First-principles data

GaSc3AlN5 in P1, #1 was studied in LDA (remark: doubtful: it includes the strain energy of another functional's geometry), where its formation energy equals -1.58 eV/atom.
LaInSe2 in R-3m, #166 (constrained to the YInSe2 lattice) was studied in LDA, where its calculated band gap equals 0.27 eV.
Cu2SnTe3 in Imm2, #44 (P = 1.5 GPa) was studied in SCAN, where its calculated band gap equals 0.00 eV.
Pb4SnS4Se in R-3m, #166 (+1% (0001) biaxial strain) was studied in r2SCAN, where its lattice constant a equals 4.273 Å, its lattice constant c equals 51.28 Å, its density equals 7.094 g/cm³, its mean distance to the nearest neighbour equals 2.988 Å, its shortest distance from Se to its first shell of neighbours equals 3.072 Å and its longest distance from Se to its first shell of neighbours equals 3.072 Å.
RbInTe2 in I4/mcm was studied in AK13, where its calculated smallest direct gap equals 2.031 eV.
CaRhNiGa2 in I-4m2, #119 was studied in HSEsol, where its calculated band gap equals 0.00 eV.
Sr2Cu3Ge in R-3m, #166 (constrained to the Sr2Pd3Ge lattice) was studied in PBEsol, where its density of states within about 0.2 eV of the Fermi level equals 0.416 states/eV per atom, its Drude plasma energy (mean over directions) equals 4.834 eV, its Drude plasma energy (in the basal plane) equals 4.362 eV, its Drude plasma energy (along c) equals 5.662 eV, its resistivity times mean free path, ρλ (mean over directions) equals 14.43 10⁻¹⁶ Ω m² and its resistivity times mean free path, ρλ (in the basal plane) equals 17.24 10⁻¹⁶ Ω m².
Ru2CuAl in P4mm, #99 (constrained to the Ag2CuAl lattice) was studied in HISS, where its calculated band gap equals 0.00 eV.